First-principles data

formula  space group  method  result
RbPaPuO6  No. 74  DFT-r2SCAN  electron density-of-states effective mass 5.6 m_0; electron effective density of states (Nc) at 300 K 3.3e+20 cm^-3; energy of the next same-spin conduction band above the lowest conduction band 0.04 eV; hole effective mass m_h* 16 m_0; valence-band density-of-states effective mass 9.9 m_0; effective density of states for holes at T = 300 K 7.8e+20 cm^-3
Cs2NbBr2Cl4  I4/mmm  r2SCAN+rVV10  electron density-of-states effective mass 2.4 m_0; electron effective density of states (Nc) at 300 K 9.4e+19 cm^-3; energy of the next same-spin conduction band above the lowest conduction band 0.01 eV; energy of the opposite-spin conduction band minimum above the CBM 0.44 eV; hole effective mass m_h* 2.2 m_0; valence-band density-of-states effective mass 1.3 m_0
Sr(BF4)2  C2/m  DFT-r2SCAN  electron density-of-states effective mass 0.65 m_0; electron effective density of states (Nc) at 300 K 1.3e+19 cm^-3; energy separation to the next conduction band 1.11 eV; hole effective mass m_h* 9.7 m_0; valence-band density-of-states effective mass 12 m_0; effective density of states for holes at T = 300 K 1.1e+21 cm^-3
Nb2Co2InSb  I-42d  DFT-r2SCAN  electron density-of-states effective mass 1.9 m_0; electron effective density of states (Nc) at 300 K 6.6e+19 cm^-3; energy separation to the next conduction band 0.00 eV; hole effective mass m_h* 0.53 m_0; valence-band density-of-states effective mass 0.98 m_0; effective density of states for holes at T = 300 K 2.4e+19 cm^-3